Q: What does HSE give for bismuth palladium oxide (BiPd2O4) (P-1)?
A: The computed band gap is 0.5 eV.

Task: estimate the r²SCAN result for intermetallic Y4CoAu (P-1).
Answer: number of electrons in occupied 4d states per Y atom 2.1, EF-referenced center of mass of the occupied Y 4d partial DOS -1.49 eV, number of electrons in occupied 3d states per Co atom 7.9, EF-referenced center of mass of the occupied Co 3d partial DOS -1.87 eV, number of electrons in occupied 5d states per Au atom 9.5 and EF-referenced center of mass of the occupied Au 5d partial DOS -5.04 eV

Task: estimate the r²SCAN result for C3 Sb1 Ti4 (P63/mmc).
Answer: imaginary dielectric function ε2 (interband only) at 0.5 eV 61, imaginary dielectric function ε2 (interband only) at 0.75 eV 44, imaginary dielectric function ε2 (interband only) at 1 eV 37, imaginary dielectric function ε2 (interband only) at 1.25 eV 27, imaginary dielectric function ε2 (interband only) at 1.5 eV 23 and imaginary dielectric function ε2 (interband only) at 2 eV 15

Task: estimate the r²SCAN result for intermetallic La2Cu4GaAl (P-3m1).
Answer: single-crystal elastic constant C11 152 GPa, single-crystal elastic constant C12 63.0 GPa, single-crystal elastic constant C13 47.4 GPa, single-crystal elastic constant C33 108 GPa, single-crystal elastic constant C44 4.5 GPa and single-crystal elastic constant C14 0.5 GPa